Simulation summary

DFT-r2SCAN predicts that double perovskite Sr2InTaO6 has a density of 7.01 g/cc, an energy relative to competing phases of -42 meV per atom and a cohesive energy of the solid of 6.05 eV/atom.

r2SCAN+rVV10 gives CuPO3 (space group Pnma) a density of 3.63 g/cc, an energy relative to competing phases of 122 meV per atom and a cohesive energy of the solid of 4.93 eV/atom.

DFT-r2SCAN predicts that L12 Pt3Sn (space group No. 221) has a density of 17.91 g/cc, an energy relative to competing phases of -48 meV per atom, a cohesive energy of the solid of 5.44 eV/atom and a total DOS at the Fermi energy of 0.30 per eV per atom.

r2SCAN+rVV10 predicts that KCr2Te4 (space group No. 166) has a density of 5.61 g/cc, an energy relative to competing phases of 35 meV per atom, a cohesive energy of the solid of 3.23 eV/atom and a total DOS at the Fermi energy of 0.30 per eV per atom.

r2SCAN+rVV10 gives chalcopyrite CuInTe2 a density of 6.03 g/cc, an energy relative to competing phases of -29 meV per atom and a cohesive energy of the solid of 3.26 eV/atom. Experiment gives it a density of 6.1 g/cm³ (chalcopyrite) and a cohesive energy of 2.78 eV per atom (mass spectrometry).

SCAN predicts that Al7O9N (space group No. 12) has a density of 3.46 g/cc.

DFT-r2SCAN predicts that Ac2MgTiO6 (space group No. 148) has a density of 8.14 g/cc, an energy relative to competing phases of -58 meV per atom and a cohesive energy of the solid of 6.61 eV/atom.

DFT-r2SCAN predicts that Zr2Ta4C5 (space group No. 12) has a density of 11.55 g/cc, an energy relative to competing phases of 54 meV per atom, a cohesive energy of the solid of 8.18 eV/atom and a total DOS at the Fermi energy of 0.33 per eV per atom.